First-principles data

formula & space group & case & functional & remark & result \\
\hline
WVHf & P3m1 & - & HSE & doubtful: it includes the strain energy of another functional's geometry & formation energy 0.17 eV per atom \\
Mo2ZrO8 & Pmn21 & uniaxial strain ε = -1% along [010] & PET-OMAD-S (machine-learned potential) & - & strain energy 0.221 meV atom⁻¹; applied uniaxial stress (σ > 0 for tension) -0.406 GPa \\
ordered AlAs0.5Sb0.5 & P-4m2 & uniaxial strain ε = -0.5% along [110] & r²SCAN & - & strain energy 0.141 meV atom⁻¹; applied uniaxial stress (σ > 0 for tension) -0.344 GPa \\
Ba2NF & R-3m & external pressure of 8 GPa & r2SCAN+D4 & without LO-TO splitting & highest Γ-point phonon frequency 427 cm-1 \\